DFT results

## freestanding Hf0.5Zr0.5O2 membrane with (100) faces and 6 cation layers, derived from the polar oIII polymorph (Pca2_1), polar axis c, Hf and Zr in alternate planes, 1×2 cell, bare, doped with 1 Ti for Hf per 51 Å² cell, dopants in the second cation layer at the face with the lower vacuum level before doping
r2SCAN on r2SCAN+rVV10 geometries results
remark: the same calculation in r2SCAN+rVV10 missed its lab check; the doped film is only metastable with the dopants in the middle
segregation energy from the film's middle (negative if favorable): -0.011 eV per Ti